We ran harmonic transition-state theory on r2SCAN+rVV10//rev-vdW-DF2 on the reaction AlH3(N(CH3)3)* → AlH3* + N(CH3)3* on Ir(111) precovered with 6.8 Cl per nm² (1.03 nm² cell) (remark: the same calculation in rev-vdW-DF2 missed its lab check on clean surfaces' barriers; only an estimate, as no saddle converged; may be too fast, as any rise to the separated fragments isn't counted) and found that its log10 of the reactive sticking coefficient at 300 °C, neglecting site blocking by the layer is 0.0. When the reaction chd* → cyclo[CH2CHCHCHCHCH]* + H* on Mo(110) precovered with 10.7 F per nm² (1.12 nm² cell, chd: 1,3-cyclohexadiene) is calculated with harmonic transition-state theory on rev-vdW-DF2 (remark: this method missed its lab check on clean surfaces' barriers; the layer has a lower arrangement that the search missed; the layer rearranges into a higher form than its reference, and a lower one may exist; any barrier to entering the layer is left out; may be too fast, as any rise to the separated fragments isn't counted), the log10 of the reactive sticking coefficient at 300 °C, neglecting site blocking by the layer is 0.0. We ran harmonic transition-state theory on rev-vdW-DF2 on the reaction CH3CH(CH3)OH* → CH3C(CH3)OH* + H* on Rh(111) precovered with 1.9 acac per nm² (1.57 nm² cell, acac: acetylacetonate) (remark: this method missed its lab check on clean surfaces' barriers; the barrier may be too high, as the path starts above the reactants' lowest state; any barrier to entering the layer is left out; may be too fast, as any rise to the separated fragments isn't counted) and found that its log10 of the reactive sticking coefficient at 300 °C, neglecting site blocking by the layer is -4.1. We ran harmonic transition-state theory on optB88-vdW//rev-vdW-DF2 on the reaction RuCp2* → Ru(Cp)* + (Cp)* on Ru(10-15) precovered with 8.9 CO per nm² (1.69 nm² cell) (remark: the same calculation in rev-vdW-DF2 missed its lab check on clean surfaces' barriers; the saddle has no imaginary mode on a rigid slab; any barrier to entering the layer is left out; may be too fast, as any rise to the separated fragments isn't counted) and found that its log10 of the reactive sticking coefficient at 300 °C, neglecting site blocking by the layer is -1.0.